Calculated properties

Task: estimate the PBEsol result for Ir4Nb3HfCa2 (space group C222, no. 21) (at a pressure of 2 GPa).
Answer: cell volume per atom 20.2 A^3/atom

Q: What does RS-DDH give for Mg2ZrPbO6 (space group R3) (+3% biaxial strain in the (0001) plane, other dimensions held)?
A: The calculated VBM–CBM gap is 3.96 eV.

Q: What does HSE03 give for KPbTa2O6 (space group Fm-3m)?
A: The electronic density of states near the Fermi level (within about 0.2 eV) is 0.202 states/eV per atom.

Task: estimate the PET-MAD-S 1.6+D3(BJ) (machine-learned potential) result for C2H6Hg2O6Se2 (space group C2/c, no. 15) (at a pressure of 6 GPa).
Answer: cell volume per atom 10.8 A^3/atom

Task: estimate the B1WC result for sulphur (S) (space group P2_1/c, no. 14) (at a pressure of 2 GPa).
Answer: calculated VBM–CBM gap 3.08 eV
Experiment gives S (Fddd) at ambient pressure a band gap of 2.65 eV (298 K).

Q: What does HSE06+D3 give for mercury(I) fluoride (HgF) (space group I4/mmm, no. 139)?
A: The calculated VBM–CBM gap is 2.51 eV.

Q: What does HSE06+D3(BJ) give for Y2SSe2 (space group R3m, no. 160)?
A: The calculated VBM–CBM gap is 2.66 eV.

Task: estimate the r2SCAN result for PtFe7 (space group I4/mmm, no. 139).
Answer: enthalpy of formation -0.13 eV/atom

Task: estimate the PBEsol result for bismuth oxyselenide (Bi2O2Se) (space group I4/mmm, no. 139) (sheared by +2.25% between the [001] and [100] axes).
Answer: elastic strain energy 0.576 meV atom⁻¹ and stress in shear 0.445 GPa

Q: What does HSE06+D3(BJ) give for DyIBr (space group P2_1/m, no. 11)?
A: The largest local magnetic moment (spin contribution) is 4.015 μ_B.

Task: estimate the r2SCAN+rVV10 result for AlCoCl6 (space group C2/c, no. 15).
Answer: ΔE vs. C2 order 1.605 meV atom⁻¹

Task: estimate the CHGNet 0.3.0 (machine-learned potential) result for RuNi (space group Pm-3m, no. 221).
Answer: cell volume per atom 12.6 A^3/atom

Q: What does GAM give for GaFe6Ge (space group P4/mmm, no. 123)?
A: The electronic density of states near the Fermi level (within about 0.2 eV) is 0.565 states/eV per atom, the degree of spin polarisation around E_F is -23.16 % and the largest local magnetic moment (spin contribution) is 2.652 μ_B.

Task: estimate the PET-OMat-S (machine-learned potential) result for SnPtSe4 (space group Imma).
Answer: bulk elastic modulus 35 GPa

Task: estimate the N12 result for Cu2ScYTe4 (space group P2/m, no. 10).
Answer: calculated VBM–CBM gap 0.00 eV

Task: estimate the r2SCAN result for Ag2Rh2Ca3SrN2 (space group Fmmm, no. 69).
Answer: electronic density of states near the Fermi level (within about 0.2 eV) 0.376 states/eV per atom, modulus of rigidity (Hill average) 40.09 GPa, Young's modulus (Voigt–Reuss–Hill average) 102.6 GPa, ν_H 0.280, polycrystalline longitudinal sound velocity 4.889 km/s and transverse elastic wave velocity in the polycrystal 2.704 km/s